First-principles data

PBE+D3(BJ) gives the (110) surface of Na$_2$LiGaAs$_2$ (sodium lithium gallium arsenide) in Cmce (film 13.9 angstroms in thickness) (remark: doubtful: it includes the strain energy of another functional's geometry) a surface energy γ of 0.74 J m-2.
PET-OMat-S (machine-learned potential) gives the (0001) surface of hcp Pd in P63/mmc (11.4 Å film) a surface energy γ of 1.20 J m-2. Measurements on Pd (fcc, Fm-3m) find a mean surface energy of 2.1 J/m².
DFT-PBEsol predicts that a (010) film of Th2SiGe (about 12 Å thick (on the ordered crystal's own axes), with Sc for the outermost Th) has a mean nearest-neighbor separation of 2.808 Å, a thickness d from the bottommost to the topmost atom of 10.09 Å and a distance from a substituted site to the nearest host atom in the film of 2.696 Å.
DFT-PBE predicts that an In$_\text{Si}$ center (site 1 of 2) in TiNiSi$_2$ (titanium nickel silicide) in Pmm2 (1 out of 16) has a DOS near E$_F$ (about ±0.4 eV) of 0.542 states/eV per atom.
DFT-PBEsol predicts that ZrTi2Ga4 in I4/mmm has a cell length a of 6.492 Å and a c of 5.381 Å.
HSE06@PBE predicts that the (001) surface of tetrarooseveltite (bismuth(III) arsenate) (film 5.9 angstroms in thickness) has an E$_{vac}$ − E$_{VBM}$ of 8.29 eV.
DFT-PBE gives a Ga$_\text{i}^{0}$ center in InGa$_3$AlAs$_5$ (indium gallium aluminum arsenide) in Cm (30-atom simulation cell) a maximum host-atom displacement of 0.143 Å.
PET-MAD-S 1.6 (machine-learned potential) predicts that a V$_\text{S}^{0}$ center (site 3 of 4) in Mg$_8$S$_4$Se$_3$Te in P3m1 (48-atom simulation cell, with respect to the elemental phases) has an E$_{form}$ of 5.02 eV.
DFT-PBEsol predicts that the (110) surface of ScYN2 in P4/mmm (14.1 Å film) has a mean nearest-neighbor separation of 2.251 Å, an extent of the slab's atomic coordinates along the surface normal of 11.82 Å and a minimum distance between any two atoms of 2.121 Å.
DFT-r2SCAN gives the (010) surface of TiNiGe$_2$ (titanium nickel germanide) in Pmn2$_1$ (film 11.5 angstroms in thickness) an electron work function of 4.04 eV.
revPBE+D3(BJ) gives a 2D sheet of α-stannous oxide (1L) an E$_{vac}$ − E$_{VBM}$ of 5.32 eV. Measurements on SnO (P4/nmm) find an ionisation energy of 4.65 eV (film, p-type, measured in air, photoelectron spectroscopy in air).
RPBE+D3(BJ) predicts that a 2D sheet of BiInSe$_3$ (bismuth indium selenide) in R3m (2 ML) (remark: doubtful) has an E$_{vac}$ − E$_{VBM}$ of 5.22 eV.
rev-vdW-DF2 predicts that Ta$_2$NbSi$_6$ (tantalum niobium silicide) in C222 has a DOS near E$_F$ (about ±0.2 eV) of 0.365 states/eV per atom.
rev-vdW-DF2 gives a sheet of HfTiSe2Te2 in Pm (2 layers) a DOS near E$_F$ (about ±0.2 eV) of 0.326 states/eV per atom.
DFT-PBEsol gives the (110) L10 PdAu surface in P4/mmm (film 12.0 angstroms in thickness) an electron work function of 5.42 eV.
PBE+D3 predicts that CdHg$_3$Te$_4$ (cadmium mercury telluride) in P-43m has a mean atomic volume of 34.9 Å^3/atom.